Calculated properties

Calculations on Zr on Hf's site next to Zr on Hf's site in monoclinic HfO2 (space group P21/c) with PBE0 yield an association energy for Zr_Hf (q = 0) + Zr_Hf (q = 0) → (Zr_Hf-Zr_Hf) (q = 0) (energy cost of separating the pair) of 0.00 eV and an association energy for Zr_Hf (q = -1) + Zr_Hf (q = 0) → (Zr_Hf-Zr_Hf) (q = -1) (energy cost of separating the pair) of 0.11 eV.